At the r²SCAN+rVV10 level, Ge11TcTe8Se4 in P3m1, no. 156 shows a magnetization M of 0.0 μ_B/atom.
According to HSE06, LiGdHg2Cd12S16 in Cm, no. 8 has a theoretical Eg of 2.2 eV.
According to r²SCANh, Ag2WSe4 in I-42m has a magnetization M of 0.0 μ_B/atom.
At the r²SCAN+rVV10 level, a (001) slab of tetragonal SrMoO4 shows an electron affinity (semilocal DFT) of 3.34 eV and an ionisation potential from a semi-local functional of 7.48 eV.
At the r²SCAN level, Hf6Zr2Si7S3 in Cmcm, no. 63 shows a shear modulus of 91 GPa and an E-modulus of 223 GPa.
According to r²SCAN, gadolinium lutetium molybdenum oxide (GdLu7Mo12O48) in P1, no. 1 (remark: the magnetic order is undecided) has a largest atomic magnetic moment of 6.85 μB, a magnetic polarization J of 0.06 T and an energy gain of the FM state over the most stable alternative spin configuration of 0.0 meV per magnetic atom.
At the r²SCAN level, niobium molybdenum silicide (NbMo2Si6) in C222, no. 21 shows a shear modulus of 164 GPa and an E-modulus of 390 GPa.
According to r²SCAN, a neutral O vacancy in ZnSc4Hf(AsO4)6 in Cm (O-rich) has a defect formation energy of 2.2 eV.
At the r²SCAN level, RbMgAs in P4/nmm shows a mean atomic volume of 29 Å3/atom.
According to r²SCAN, scandium vanadium oxide (ScV2O4) in R3m, no. 160 (remark: the magnetic order is undecided) has a largest atomic magnetic moment of 2.00 μB, a magnetic polarization J of 0.30 T and an energy gain of the FM state over the most stable alternative spin configuration of -72.4 meV per magnetic atom.
At the r²SCAN level, a (100) slab of Sc8SbO4(AsO4)7 in I-42m, no. 121 shows a surface energy per unit area of 1.0 J/m^2.
At the HSE06 level, thallium barium oxide (Tl2Ba2O3) in R-3m, no. 166 shows a theoretical Eg of 2.7 eV.